- CuGeS$_7$Y$_3$ in P6$_3$, #173, $\mathrm{Sb_{Ge}}$: r2SCAN with HSE06 band edges PL FWHM (300 K, hole capture, initial charge 0) 0.40 eV
- PbSnTe$_2$ in R3m, #160, $\mathrm{V_{Sn}}$, at the chemical potential limit most favorable to the defect: r2SCAN+rVV10 with HSE06 band edges formation energy (E$_F$ = E$_g$/2) -0.32 eV